{"formula": "CsKLi2O2", "sg": "Cm", "xc": "HSE06", "calculated smallest direct gap [eV]": 3.337}
{"formula": "Ba3GeO5", "sg": "P-43m", "xc": "PBEsol", "static dielectric constant": 17.5}
{"formula": "Pd6Au2Mg3Cd", "sg": "I4mm", "case": "in the Pd6Au2Zn3Cd lattice", "xc": "HSE06", "DOS near E_F (about ±0.4 eV) [states/eV per atom]": 0.189}
{"formula": "Sn3Ge2S10", "sg": "P-3m1", "case": "-0.8% (0001) biaxial strain", "xc": "LDA", "volume per atom [Å³ per atom]": 20.4}
{"formula": "Rb2PdC2", "sg": "P-3m1", "case": "on the lattice of K2PdC2", "xc": "HSE06", "average nearest-neighbor distance ⟨d_NN⟩ [Å]": 2.113, "mean distance d_avg of the 12 nearest atoms from the Rb site [Å]": 3.397}
{"formula": "CsRbCdZn2O4", "sg": "Cm", "xc": "mTASK", "effective mass of electrons [m0]": 0.43}
{"formula": "Fe2InB2", "sg": "Cmmm", "xc": "HSE06", "remark": "not the ground state", "E_f [eV atom⁻¹]": 0.14}
{"formula": "Li2SrSiO4", "sg": "I-42m", "xc": "PBEsol", "E_f [eV atom⁻¹]": -2.74}
{"formula": "Mg2GeZn2O5", "sg": "R3m", "xc": "HSEsol+SOC", "calculated smallest direct gap [eV]": 1.627, "hole eff. mass (directional harmonic avg.) [m0]": 2.282}
{"formula": "LuPd4In", "sg": "F-43m", "xc": "r2SCAN", "E_f [eV atom⁻¹]": -0.66}
{"formula": "Co2Si", "sg": "Fm-3m", "xc": "r2SCAN", "magnetic moment [μB/atom]": 0.30}
{"formula": "CaCuTeF", "sg": "P4/nmm", "case": "+1.5% biaxial strain in the (001) plane", "xc": "PBEsol", "energy difference ΔE with respect to the unstrained lattice [meV per atom]": 2.203, "half-trace of the in-plane stress tensor (compression negative) [GPa]": 1.350}
{"formula": "Hf2SnPtSe8", "sg": "P3m1", "case": "in the Hf2SnPtS8 lattice", "xc": "optB86b-vdW", "DOS near E_F (about ±0.4 eV) [states/eV per atom]": 0.169}
{"formula": "Ga2AlAsBi2", "sg": "P3m1", "xc": "HSE06", "DOS near E_F (about ±0.2 eV) [states/eV per atom]": 0.042}
{"formula": "SnPb6S3Te4", "sg": "Cm", "xc": "PET-MAD-S 1.6 (machine-learned potential)", "volume per atom [Å³ per atom]": 32.4}
{"formula": "AlB4N5", "sg": "I-4m2", "xc": "SG4", "E_f [eV atom⁻¹]": -1.13}